{"formula": "AlAgMg2S4", "sg": "I-42m", "case": "(100) face, 8.5 Å thick layer", "xc": "r2SCAN", "theoretical band gap [eV]": 2.0}
{"formula": "Ni3Co3Cr2", "sg": "Fmmm", "xc": "PBEsol", "remark": "doubtful", "density of states within about 0.4 eV of the Fermi level [states/eV per atom]": 1.205, "spin polarisation near the Fermi level [%]": 61.56, "shear modulus (Hill average) [GPa]": 138.9, "Young's modulus (Hill average) [GPa]": 347.0, "largest spin moment on one atom [μB]": 1.720, "energy of mixing from CrNi3 and CrCo3 in the Pm-3m structure [meV/atom]": 17.79}
{"formula": "Zn2CdS2Se", "sg": "R3m", "case": "neutral Zn-site vacancy (V(Zn)) (next to 4 S), 24-site supercell", "xc": "MS-B86bl", "remark": "doubtful: the cell isn't fully relaxed", "theoretical widest gap near the Fermi level [eV]": 1.637, "theoretical gap between filled and empty levels [eV]": 0.000}
{"formula": "AlGaBa", "sg": "P-6m2", "case": "(11-20) face, 4.4 Å thick layer", "xc": "SCAN+rVV10", "remark": "doubtful: it includes the strain energy of another functional's geometry", "surface energy [J/m²]": 0.8}
{"formula": "CdMgTe2", "sg": "R3m", "case": "(11-20) face, 9.2 Å thick layer", "xc": "HSE06", "surface energy [J/m²]": 0.3}
{"formula": "L11 AgPd", "case": "In on the Pd site (In(Pd)), 1/16 substitution", "xc": "SOGGA", "remark": "doubtful", "substitution energy [eV]": -1.2}
{"formula": "Y3BiC6N12", "sg": "R3", "xc": "BEEF-vdW", "remark": "doubtful: it includes the strain energy of another functional's geometry", "energy of mixing from Y2C3N6 and Bi2C3N6 in the R-3c structure [meV/atom]": -1.884}
{"formula": "SnFeRuZr", "sg": "F-43m", "case": "(110) face, 8.9 Å thick layer", "xc": "PBEsol", "surface energy [J/m²]": 2.0}
{"formula": "ZnAcPO", "sg": "R-3m", "case": "neutral interstitial H atom (H(i)), 32-site supercell", "xc": "HSE06", "theoretical widest gap near the Fermi level [eV]": 1.211, "theoretical gap between filled and empty levels [eV]": 0.000}
{"formula": "Al4Co", "sg": "I4/mmm", "case": "neutral interstitial C atom (C(i)), 25-atom supercell, Co-rich conditions", "xc": "MACE-MPA-0 (machine-learned potential)", "formation energy [eV]": 0.5}
{"formula": "V3Pt2", "sg": "Fmmm", "xc": "PBEsol", "density of states within about 0.4 eV of the Fermi level [states/eV per atom]": 0.876}
{"formula": "CuLi2AsS4", "sg": "I-42m", "case": "Cd on the Li site (Cd(Li)), 1/8 substitution", "xc": "LDA", "remark": "doubtful: it includes the strain energy of another functional's geometry", "substitution energy [eV]": 1.4}